DFT results

the transition state for B diffusion into Si-terminated NiSi2(111) (2.0 × 10¹⁴ B atoms/cm², between the preferred subsurface site in the top 2.58 Å and the preferred site 2.58–5.16 Å deep) was studied in rev-vdW-DF2 (remark: the saddle leads to a state with a displaced host atom), where its height h of B above the top atoms of the bare surface equals -2.83 angstrom, its shortest B–Si distance equals 1.89 angstrom, its shortest B–Ni distance equals 2.06 angstrom and its B Bader charge equals -1.18 e.

B absorbed interstitially just under the (110) surface of Rh (B coverage of 1.6 atoms/nm², most favorable site at most 2.15 Å beneath the surface) was studied in rev-vdW-DF2 (remark: a host atom moved far off its site), where its height h of B above the top atoms of the bare surface equals -0.50 angstrom, its shortest B–Rh distance equals 1.96 angstrom and its B Bader charge equals 0.36 e.